Formula & Space group & System & Functional & Result \\
\hline
Mg$_{19}$AlPd$_{8}$Cu$_{4}$ & Cm & - & DFT-HSE06 & DOS within ~0.4 eV of E$_{F}$ 0.286 states/eV per atom \\
Sc$_{5}$Ge$_{3}$ & P6$_{3}$/mcm & - & DFT (LDA) & DOS within ~0.4 eV of E$_{F}$ 0.707 states/eV per atom \\
MnFe4B2P & Fmmm & - & DFT-PBEsol & DOS within ~0.4 eV of E$_{F}$ 0.870 states/eV per atom; spin polarization near E$_{F}$ -21.70 %; maximum spin magnetic moment on a single atom 1.927 μB \\
1T-palladium diselenide & - & - & DFT-PBEsol & DOS within ~0.4 eV of E$_{F}$ 0.397 states/eV per atom \\
LaPd$_{3}$In$_{2}$ & P6$_{3}$/mmc & neutral missing In atom, 36-atom supercell & r2SCAN+SOC & DOS within ~0.4 eV of E$_{F}$ 0.523 states/eV per atom \\
PtCu$_{2}$Ag$_{3}$ & Cm & - & DFT-r2SCAN & DOS within ~0.4 eV of E$_{F}$ 0.306 states/eV per atom; energy of mixing ΔE$_{mix}$ (reference states: PtCu$_{5}$ and PtAg$_{5}$, both in space group C2/m) 66.67 meV atom⁻¹ \\
Mo7Cr & R-3m & - & rMS-RPBEl & DOS within ~0.4 eV of E$_{F}$ 0.694 states/eV per atom \\
MgZrPdZn & F$\bar{4}$3m & - & HISS & DOS within ~0.4 eV of E$_{F}$ 0.396 states/eV per atom \\
Sc$_{3}$InHf$_{2}$N$_{6}$ & Pm & - & DFT-r2SCAN & DOS within ~0.4 eV of E$_{F}$ 0.182 states/eV per atom \\
Ta$_{4}$Al$_{2}$CN & P$\bar{3}$m1 & - & HISS+SOC & DOS within ~0.4 eV of E$_{F}$ 0.244 states/eV per atom \\
CdCoO$_{2}$ & P4/mmm & - & AM05 & DOS within ~0.4 eV of E$_{F}$ 0.901 states/eV per atom; spin polarization near E$_{F}$ -92.52 %; maximum spin magnetic moment on a single atom 2.542 μB \\
LaPt$_{2}$B & P3$_{2}$12 & Ba-for-La substitution, 1 in every 9 substituted & DFT-HSE06 & DOS within ~0.4 eV of E$_{F}$ 0.229 states/eV per atom \\
V$_{4}$NiPd$_{2}$ & Cmmm & - & DFT-PBEsol & DOS within ~0.4 eV of E$_{F}$ 1.123 states/eV per atom; highest Γ-point phonon frequency of the simulation cell 392.8 cm⁻¹; energy of mixing ΔE$_{mix}$ (reference states: V$_{4}$Ni$_{3}$ and V$_{4}$Pd$_{3}$, both in space group P6/mmm) 1.849 meV atom⁻¹ \\
ZrZn$_{3}$ & P6$_{3}$/mmc & - & EV93 & DOS within ~0.4 eV of E$_{F}$ 0.396 states/eV per atom \\
Zr2Co & I4/mcm & - & r2SCAN+SOC & DOS within ~0.4 eV of E$_{F}$ 1.030 states/eV per atom \\
cerium sesquisulfide & Pnma & - & DFT-r2SCAN & DOS within ~0.4 eV of E$_{F}$ 0.583 states/eV per atom; spin polarization near E$_{F}$ 87.05 %; maximum spin magnetic moment on a single atom 0.923 μB \\